Computed values

Q: What does LDA give for a film with its surfaces parallel to the (110) planes of MgZrZn$_{2}$ (thickness of about 12 Å, with substitution of the outermost Mg by Hf)?
A: The DOS within ~0.2 eV of E$_{F}$ is 0.707 states/eV per atom.

Task: estimate the vdW-DF result for a neutral vacant Pt site in Ti$_{3}$PtSi$_{4}$ in Pm, No. 6 (supercell size: 32 atoms, reference: pure elements) (remark: doubtful: it includes the strain energy of another functional's geometry).
Answer: formation energy 0.84 eV